| Compound | Space group | System | Functional | Remark | Result |
|---|---|---|---|---|---|
| Cr2 Rh3 | No. 139 | - | HSE06 hybrid DFT | - | electronic DOS in a window of about ±0.2 eV centered on the Fermi energy 0.621 states/eV per atom |
| La1 Pd4 Sn2(100) slab | No. 136 | 8.0 Å film | WC | - | E_vac − EF 3.67 eV |
| ordered Zr₃In₀.₅Al₀.₅ | No. 200 | neutral indium-site vacancy, 32-atom cell, from the pure elements | r2SCAN+SOC | - | formation enthalpy 3.81 eV |
| SrLa5In4 | P4/mmm | (110) surface, 8.3 Å film | DFT (PBEsol) | - | electronic DOS in a window of about ±0.2 eV centered on the Fermi energy 1.336 states/eV per atom |
| ScGa2AlN4 | Cmmm | neutral Sc vacancy, 32-atom cell, from the pure elements | BLYP | doubtful: it includes the strain energy of another functional's geometry | formation enthalpy 7.21 eV |
| As2 Cd1 Cs2 Mg1 | No. 115 | - | DFT (PBEsol) | - | elastic constant C44 11.70 GPa; isotropic Poisson ratio (VRH) 0.203; polycrystalline P-wave velocity 2.866 km/s; polycrystalline shear wave velocity 1.750 km/s; ΘD (elastic) 184.4 K |
| Ta3Sn | Pm-3n | Cd substituting for Sn, 12.5% Cd | WC | - | electronic DOS in a window of about ±0.4 eV centered on the Fermi energy 1.042 states/eV per atom |
| Ag1 Nb1 Pd14 | No. 123 | platinum-for-palladium substitution (site 1 of 5), 1 in 28 | r2SCAN meta-GGA | - | energy of substitution -0.09 eV |
| Cu3 Sn1 | No. 194 | nickel-for-tin substitution, 1 in 6 | rMS-RPBEl | - | electronic DOS in a window of about ±0.4 eV centered on the Fermi energy 0.343 states/eV per atom |
| La1 Mg1 Ni2 P2(112̄0) slab | No. 164 | 5.9 Å film | r2SCAN meta-GGA | - | specific surface energy 1.36 J/m² |
| Ag3 Cu1 Mo2 Te8 | No. 22 | - | DFT-LDA | doubtful: it includes the strain energy of another functional's geometry | energy of mixing ΔE_mix (reference states: Cu₂MoTe₄ and Ag₂MoTe₄, both in space group P4̄2m) 0.397 meV per atom |
| Ca1 Mg1 N12 | No. 22 | - | DFT (PBEsol) | - | electron effective mass m* 0.77 mₑ |
| YScAgCu | - | (110) film, about 10 Å thick | optB88-vdW | - | electronic DOS in a window of about ±0.2 eV centered on the Fermi energy 0.967 states/eV per atom |
| Mn3 Pd7(100) slab | No. 12 | 13.6 Å film | MACE-MPA-0 (machine-learned potential) | not the ground state | specific surface energy 1.48 J/m² |
| Ag3Al7 | C2/m | - | HSE06 hybrid DFT | - | electronic DOS in a window of about ±0.2 eV centered on the Fermi energy 0.266 states/eV per atom |
| Br4 Ca1 Li2(110) slab | No. 12 | 12.1 Å film | r2SCAN+D3(BJ) | - | EA 2.10 eV |
| NbMnIrAl | F-43m | - | r2SCAN meta-GGA | - | formation enthalpy -0.55 eV per atom |
| Cu2 Hf1 Se5 Sr2 | No. 12 | cobalt-for-copper substitution, 25% Co | DFT (PBEsol) | - | total magnetic moment per cell 2 μB; max. atomic spin moment ms 1.611 μB |
| C7 Ge2 Hf1 Si4 | No. 8 | - | DFT (PBEsol) | - | calculated energy gap 1.13 eV |
| La2NiAu2 | C2/m | - | DFT (PBEsol) | - | electronic DOS in a window of about ±0.2 eV centered on the Fermi energy 0.575 states/eV per atom |
| PdInF6 | C2/m | - | r2SCAN+D3(BJ) | - | cell volume per atom 13.6 Å3/atom |
| Mg1 Pb2 S2 Se1(112̄0) slab | No. 156 | 10.1 Å film | r2SCAN meta-GGA | - | specific surface energy 0.45 J/m² |
| ordered PbS₀.₅Se₀.₅ | No. 69 | - | r2SCAN+rVV10 | doubtful | electron effective mass m* 0.16 mₑ |
| rhodium(III) bromide | No. 12 | sheet, 4 layers | r2SCAN+D3(BJ) | doubtful | hole effective mass (harmonic mean over directions) 1.480 mₑ |